Simulation summary

| formula | symmetry | method | B0 [GPa] | experiment |
|---|---|---|---|---|
| HgV2O6 | Pbca | r2SCAN+D4 | 106 | - |
| GaCr12N6 | R-3, no. 148 | GGA-PBEsol | 258 | - |
| MgCo2O4 | P2/m, no. 10 | r²SCAN | 177 | - |
| Ca4MgS5 | I4/m, no. 87 | r²SCAN | 64 | - |
| Ni10Ge2SbO16 | R-3m | r²SCAN | 181 | - |
| ThMo2O6 | Pnma | r2SCAN+U | 193 | - |
| cubic HfO2 | Fm-3m | r²SCAN | 271 | HfO2 (PbCl2 type, Pnma): bulk modulus 340 GPa |
| Ca7Pd3O12 | C2, no. 5 | r²SCAN | 118 | - |